First-principles data

PET-OMat-S+D3(BJ) (machine-learned potential) predicts that WMoS3Te (#156) (under biaxial strain of +2% in the (0001) plane) has a volume of 20 Å³/atom.

PET-OMat-S (machine-learned potential) predicts that Ga2Al2AsSb3 (#160) (-2.25% [0001] uniaxial strain) has a volume of 28 Å³/atom.

PBE+U predicts that Fe2VO3F3 (#31) has a volume of 12 Å³/atom.

DFT (PBEsol) predicts that Pb2HfSnO6 (#38) has a volume of 14 Å³/atom.